{"compound": "Ga₃P₃H₂", "space_group": "R3m, No. 160", "system": "isolated sheet, layer count 2", "method": "DFT (LDA)", "remark": "doubtful", "EA [eV]": 2.33}